Calculated properties

* a-In-Zn-O (cation ratio In:Zn = 1:2), O atom (bonded to 2 In and 1 Zn at 1.98 to 2.08 Å), defect-free, quenched sample 6: r2SCAN with semicore states (remark: such values missed their lab check; a learned potential made the glass) ¹⁷O C_Q -4.04 MHz
* amorphous In-Ga oxide (In:Ga = 1:5), O atom (bonded to 1 In and 2 Ga at 1.82 to 2.21 Å) (the highest in coupling of 3 such), defect-free, quenched sample 6: LAK on r2SCAN geometries (remark: such values missed their lab check; a learned potential made the glass) ¹⁷O C_Q 5.72 MHz
* a-In–Ga–Zn–O with cation ratio In:Ga:Zn = 1:4:1, O atom (bonded to 1 In, 2 Ga and 1 Zn; 2.89 Å from the defect) at an O vacancy (charge 0; the missing O was bonded to 2 Ga; nearest metals Ga at 1.7 Å, Ga at 1.7 Å, Zn at 2.7 Å, Ga at 2.9 Å and Zn at 3.1 Å): r²SCAN (remark: such values missed their lab check; a learned potential made the glass) ¹⁷O C_Q -2.83 MHz, EFG asymmetry parameter η 0.24
* a-In–Ga–Zn–O with cation ratio In:Ga:Zn = 2:3:1, O atom (bonded to 2 In and 1 Ga; 2.68 Å from the defect) at interstitial H (charge +1; as a hydroxyl; nearest metals Ga at 2.4 Å, Ga at 2.7 Å, Ga at 2.7 Å, Ga at 3.4 Å and In at 3.5 Å): r²SCAN (remark: such values missed their lab check; a learned potential made the glass) ¹⁷O C_Q 4.36 MHz, EFG asymmetry parameter η 0.42
* a-Ga-Zn-O (cation ratio Ga:Zn = 2:1), O atom (bonded to 2 Ga and 1 Zn; 2.56 Å from the defect) at an O vacancy with one H 2.8 Å away (charge -1; as H on metal; the missing O was bonded to 2 Ga and 1 Zn; the metals nearest to the vacant site are Ga at 1.5 Å, Ga at 1.5 Å, Zn at 2.6 Å, Ga at 3.5 Å and Zn at 3.5 Å): r²SCAN (remark: such values missed their lab check; a learned potential made the glass; metals trap two of the electrons) ¹⁷O C_Q 5.03 MHz, EFG asymmetry parameter η 0.17
* a-Ga-Zn-O (cation ratio Ga:Zn = 5:1), O atom (bonded to 3 Ga at 1.87 to 1.89 Å), defect-free, quenched sample 5: LAK on r2SCAN geometries (remark: such values missed their lab check; a learned potential made the glass) ¹⁷O C_Q 5.51 MHz
* a-In–Ga–Zn–O with cation ratio In:Ga:Zn = 3:2:1, O atom (bonded to 3 In and 1 Ga at 1.83 to 2.64 Å), defect-free, quenched sample 3: LAK on r2SCAN geometries (remark: such values missed their lab check; a learned potential made the glass) ¹⁷O C_Q 2.80 MHz
* a-In-Ga-O (cation ratio In:Ga = 2:1), O atom (bonded to 4 In at 2.07 to 2.31 Å), defect-free, quenched sample 5: LAK on r2SCAN geometries (remark: such values missed their lab check; a learned potential made the glass) ¹⁷O C_Q 2.36 MHz